Computed values

formula	space group	case	functional	remark	surface formation energy [J m⁻²]
Mg3Ag2Li3Na4Te8 (0 1 1)	#1	-	DFT (r2SCAN)	-	0.28
LaAsO4 (3 1 0)	#141	-	DFT (r2SCAN)	-	0.74
AlGa2P3 (01-18)	#156	-	DFT (r2SCAN)	-	0.96
In2SeS (0 1 0)	#31	-	r2SCAN+rVV10	-	0.60
Au2Ag3Cu (3 1 0)	#12	-	DFT (r2SCAN)	-	0.95
Os10Ta3Hf2Sc5 (1 0 7)	#139	-	DFT (r2SCAN)	-	3.10
Cu3La (10-11)	#166	-	r2SCAN+rVV10	-	1.30
Hg2AgBa2CsTe2Se2F2 (0 1 0)	#8	-	r2SCAN+rVV10	-	0.33
ScBiTeO6 (11-24)	#163	-	DFT (r2SCAN)	-	0.96
Rh3BiTe2 (0 2 1)	#63	-	r2SCAN+rVV10	-	0.79
Nb4Ge3 (1 1 0)	#220	-	DFT (PBEsol)	-	2.00
alpha′-P4Se3 (0 1 1)	#62	-	r2SCAN+rVV10	-	0.18
YZrRe3Os	P-6m2	(10-12) surface	DFT (r2SCAN)	-	2.62
NiTiScSi2 (2 0 -1)	#12	non-spin-polarized	DFT (r2SCAN)	-	1.50
Ta6CN2 (10-10)	#162	-	DFT (PBEsol)	-	3.19
ZnCu2Sr2O2Te2 (1 1 4)	#139	-	DFT (r2SCAN)	-	0.58
CaGeO3 (1 0 0)	#88	-	DFT (r2SCAN)	-	1.95
Mg7PbCaSi7F48 (01-12)	#146	-	DFT (r2SCAN)	may be polar	0.68
Ir2TbP (2 1 0)	#62	-	DFT (r2SCAN)	-	1.43
ZnEr3N (0 0 1)	#62	-	DFT (r2SCAN)	-	1.47
Ta8Ba7O24 (3 1 0)	#221	-	DFT (r2SCAN)	-	1.26
AuTa36Si17C18 (01-12)	#160	-	DFT (r2SCAN)	-	2.42
Ca7Mn8Si17O48	P1	(110) surface	r2SCAN+U	-	0.80
TiTa3S6	Cmcm	(001) surface	r2SCAN+rVV10	-	1.02
ilmenite-type ZnSnO3	R-3	(0001) surface	DFT (r2SCAN)	-	0.55
GaIn2ScO6 (0 0 1)	#33	-	DFT (r2SCAN)	may be polar	1.52
AlInRh2 (0 0 1)	#123	-	r2SCAN+rVV10	-	1.90
NaSr5Mn6O18	P63	(10-10) surface	DFT (r2SCAN)	-	0.88
BePt4Ge2Si (0 0 1)	#4	-	DFT (PBEsol)	-	1.60
Mo2GeB2 (1 1 0)	#127	-	DFT (r2SCAN)	-	1.42
SnAl2MgN4 (1 1 0)	#82	-	DFT (r2SCAN)	may be polar	2.30
Sr2ThO4	Pbam	(010) surface	DFT (r2SCAN)	-	0.88